With ωB97M-V/SMD//B3LYP-D4, we obtain for the transition state in the aqueous cleavage of the Ge-H bond of GeH(GeH3)2-H (a cluster model of germanium) by F⁻ (3 further explicit waters, etchant at 1 mol/L, direct path with no adduct; at this point: Ge-F forms, Ge-H breaks and H transfer) a Ge-H Wiberg bond order (bond to the leaving group) of 0.21, a q_IAO(central Ge) of 0.53 e, a partial charge on the leaving hydrogen from intrinsic atomic orbital analysis of -0.25 e and a Wiberg bond order (WBO) of the forming germanium–fluorine bond of 0.45.
With ωB97M-V/SMD//B3LYP-D4, we obtain for the second transition state in the aqueous cleavage of the Ge-H bond of Ge(GeH3)(OH)2-H (a cluster model of germanium) by F⁻ (3 further explicit waters, etchant at 1 mol/L, associative path; at this point: Ge-H breaks) a Ge-H Wiberg bond order (bond to the leaving group) of 0.06, a q_IAO(central Ge) of 1.37 e and a partial charge on the leaving hydrogen from intrinsic atomic orbital analysis of -0.48 e.